First-principles data

Compound  Case  Method  Remark  Result
ruthenium grain-boundary diffusion along the CSL Σ5 (310)[001] symmetric tilt boundary in face-centred cubic copper  -  r²SCAN  this method missed its lab check  Q ∥ [001] (incl. any defect formation) 1.39 eV
diffusive transport of silicon along the Al(111)/TiN(111) coincidence interface (TiN terminated by Ti)  13:12 heterointerface supercell, azimuthal angle 16.1°, misfit strain of -1.7% and -1.7% accommodated in TiN  GGA-PBEsol  the same calculation in r2SCAN missed its lab check; an idealized interface  Q ∥ [-101] (incl. any defect formation) 1.45 eV; Q ∥ [1-21] (incl. any defect formation) 1.45 eV
titanium grain-boundary diffusion along the CSL Σ5 (210)[001] symmetric tilt boundary in face-centred cubic aluminum  -  r²SCAN  this method missed its lab check; may depend on the cell's width  Q ∥ [001] (incl. any defect formation) 1.52 eV; Q ∥ [1-20] (incl. any defect formation) 1.70 eV; activation energy in the easiest direction minus the bulk value -0.80 eV; Qgb,min − Q_bulk + E_seg -0.99 eV
Br diffusion along the Σ11 (113)[1-10] symmetric tilt grain boundary in fcc Rh  -  r²SCAN  this method missed its lab check  Q ∥ [1-10] (incl. any defect formation) 2.21 eV; Q ∥ [33-2] (incl. any defect formation) 2.86 eV; activation energy in the easiest direction minus the bulk value -0.68 eV; Qgb,min − Q_bulk + E_seg -1.42 eV
S diffusion along the Σ5 (310)[001] symmetric tilt grain boundary in fcc Au  -  GGA-PBEsol  the same calculation in r2SCAN missed its lab check; may depend on the cell's width  Q ∥ [1-30] (incl. any defect formation) 0.98 eV; activation energy in the easiest direction minus the bulk value -0.16 eV; Qgb,min − Q_bulk + E_seg -1.12 eV
C diffusion along the Σ19 (116)[1-10] symmetric tilt grain boundary in bcc Mo  -  GGA-PBEsol  the same calculation in r2SCAN missed its lab check  Q ∥ [1-10] (incl. any defect formation) 1.12 eV; Q ∥ [33-1] (incl. any defect formation) 3.48 eV; activation energy in the easiest direction minus the bulk value -0.21 eV; Qgb,min − Q_bulk + E_seg -2.75 eV
W diffusion along the coincidence interface of Ru(0001) with N-terminated wurtzite AlN(000-1)  4:3 heterointerface supercell, azimuthal angle 30°, misfit strain of 0.5% and 0.5% accommodated in AlN  r²SCAN  this method missed its lab check; an idealized interface  Q ∥ [2-1-10] (incl. any defect formation) 3.18 eV; Q ∥ [01-10] (incl. any defect formation) 3.18 eV; activation energy in the easiest direction minus the bulk value -2.08 eV; Qgb,min − Q_bulk + E_seg -2.55 eV
Cu diffusion along the coincidence interface of Ru(0001) with Al-terminated α-Al2O3(0001)  3:1 heterointerface supercell, azimuthal angle 30°, misfit strain of -1.6% and -1.6% accommodated in Al2O3  r²SCAN  this method missed its lab check; an idealized interface; the cell's two interfaces act on each other across the thin layer  Q ∥ [2-1-10] (incl. any defect formation) 3.46 eV; Q ∥ [01-10] (incl. any defect formation) 3.46 eV
H diffusion along the coincidence interface of Cu(111) with Ta-terminated trigonal Ta2N(0001)  13:9 heterointerface supercell, azimuthal angle 13.9°, misfit strain of -1.2% and -1.2% accommodated in Ta2N  r²SCAN  this method missed its lab check; an idealized interface  Q ∥ [-101] (incl. any defect formation) 0.55 eV; Q ∥ [1-21] (incl. any defect formation) 0.55 eV; activation energy in the easiest direction minus the bulk value 0.18 eV; Qgb,min − Q_bulk + E_seg -0.32 eV
Co diffusion along the coincidence interface of Cu(111) with C-terminated 3C-SiC(-1-1-1)  13:9 heterointerface supercell, azimuthal angle 13.9°, misfit strain of -1.4% and -1.4% accommodated in SiC  RPBE  the same calculation in r2SCAN missed its lab check; an idealized interface  Q ∥ [-101] (incl. any defect formation) 1.13 eV; Q ∥ [1-21] (incl. any defect formation) 1.13 eV; activation energy in the easiest direction minus the bulk value -0.71 eV; Qgb,min − Q_bulk + E_seg -0.87 eV
thorium grain-boundary diffusion along the CSL Σ5 (310)[001] symmetric tilt boundary in face-centred cubic iridium  -  RPBE  the same calculation in r2SCAN missed its lab check  Q ∥ [001] (incl. any defect formation) 3.77 eV; Q ∥ [1-30] (incl. any defect formation) 3.55 eV; activation energy in the easiest direction minus the bulk value 0.69 eV; Qgb,min − Q_bulk + E_seg -2.92 eV
F diffusion along the Σ5 (001) twist grain boundary in bcc W  -  RPBE  the same calculation in r2SCAN missed its lab check  Q ∥ [310] (incl. any defect formation) 0.78 eV; Q ∥ [-130] (incl. any defect formation) 0.78 eV; activation energy in the easiest direction minus the bulk value -0.36 eV; Qgb,min − Q_bulk + E_seg -3.13 eV
grain boundary diffusion of N in bcc Ta along the Σ5(310)[001] symmetric tilt boundary  -  RPBE  the same calculation in r2SCAN missed its lab check  Q ∥ [001] (incl. any defect formation) 1.20 eV; Q ∥ [1-30] (incl. any defect formation) 1.20 eV; activation energy in the easiest direction minus the bulk value -0.19 eV; Qgb,min − Q_bulk + E_seg -0.69 eV
diffusion of Rh along the (10-11)[1-210] symmetric tilt GB in hcp Ru  -  r²SCAN  this method missed its lab check  Q ∥ [1-210] (incl. any defect formation) 3.80 eV; Q ∥ [10-1-2] (incl. any defect formation) 4.37 eV; activation energy in the easiest direction minus the bulk value -1.36 eV; Qgb,min − Q_bulk + E_seg -1.39 eV
C diffusion along the coincidence interface of Rh(111) with TiN(001)  16:11 heterointerface supercell, azimuthal angle 4.3°, misfit strain of 2.4% and -0.8% accommodated in TiN  RPBE  the same calculation in r2SCAN missed its lab check; an idealized interface  Q ∥ [-101] (incl. any defect formation) 1.24 eV; Q ∥ [1-21] (incl. any defect formation) 1.24 eV; activation energy in the easiest direction minus the bulk value -0.30 eV; Qgb,min − Q_bulk + E_seg -0.97 eV
Rh self-diffusion along the coincidence interface of Rh(111) with N-terminated wurtzite AlN(000-1)  4:3 heterointerface supercell, azimuthal angle 30°, misfit strain of -0.1% and -0.1% accommodated in AlN  r²SCAN  this method missed its lab check; an idealized interface  Q ∥ [-101] (incl. any defect formation) 2.07 eV; Q ∥ [1-21] (incl. any defect formation) 2.07 eV